First-principles data

r²SCAN run on CoFe3ZrP2 in No. 38 finished: volume per atom = 13 Å³ per atom
PBEsol run on YCu2Si2 in I4/mmm, compare: elements finished: volume V from the PBE functional revised for solids (PBEsol) = 15.26 Å³ per atom, PBEsol formation energy = -0.665 eV per atom